{"formula": "Bi2Cs3", "sg": "C2/c", "case": "under uniaxial strain of -0.5% in the [100] direction", "xc": "DFT (PBEsol)", "longest center-to-vertex distance in the Bi coordination polyhedron [angstrom]": 2.939, "average strain perpendicular to the loading direction [%]": 0.163}
{"formula": "Bi4AsO4Br", "sg": "C2/m", "case": "0.5 GPa", "xc": "DFT (PBE)", "longest center-to-vertex distance in the Bi coordination polyhedron [angstrom]": 2.434, "(V − V0)/V0 [%]": -1.143}
{"formula": "perite (BiPbO2Cl)", "xc": "DFT (PBE)", "longest center-to-vertex distance in the Bi coordination polyhedron [angstrom]": 2.247}
{"formula": "BiCuSe2", "sg": "Pmmn", "case": "+0.8% equibiaxial strain in (010)", "xc": "PBE+D3(BJ)", "longest center-to-vertex distance in the Bi coordination polyhedron [angstrom]": 3.059}